Q: What does RPBE+D4 give for Cu dopant at the coincidence-site-lattice interface between Ir(111) and two stacked graphene sheets (one solute atom per 0.83 nm², matched at 13:16 surface cells, rotated by 13.9°, graphene strained by -0.5% and -0.5%) (remark: not checked against measurements; an idealized interface, with no sites tried inside the graphene)?
A: The E_seg,min (from a bulk Ir substitutional site, negative if bound) is -0.48 eV.

Task: estimate the PBEsol result for Zr at the coincidence-lattice interface between Ir(111) and Si-terminated 3C-SiC(111) (one solute atom per 0.77 nm², matched at 4:3 surface cells, rotated by 30°, SiC strained by 1.9% and 1.9%) (remark: not checked against measurements; an idealized interface, with no sites tried inside the SiC).
Answer: E_seg,min (from a bulk Ir substitutional site, negative if bound) -0.92 eV

Task: estimate the r2SCAN result for S at the Ir/TaN coincidence phase boundary, (111) plane of Ir against the N-terminated (0001) plane of WC-type TaN (substituting on the most compressed Ir site, one solute atom per 1.02 nm², matched at 16:13 surface cells, rotated by 13.9°, TaN strained by 2.7% and 2.7%) (remark: not checked against measurements; an idealized interface, with no sites tried inside the TaN).
Answer: energy of the segregated solute minus that of the solute on a substitutional site in bulk Ir -1.30 eV

Q: What does r2SCAN give for Sn at the coherent interface of Ir(111) with Ru(0001) (substituting for Ir 1.1 Å from the interface plane, one solute atom per 0.77 nm², matched at 1:1 surface cells, rotated by 0°, Ru strained by 0.5% and 0.5%) (remark: not checked against measurements; an idealized interface, with no sites tried inside the Ru)?
A: The energy of the segregated solute minus that of the solute on a substitutional site in bulk Ir is 0.20 eV.

Task: estimate the r2SCAN result for Mo segregated at the Σ3 (111)[1-10] symmetric tilt grain boundary in fcc Ir (one solute atom per 0.77 nm²) (remark: this method missed its lab check).
Answer: E_seg,min (from a bulk Ir substitutional site, negative if bound) -0.08 eV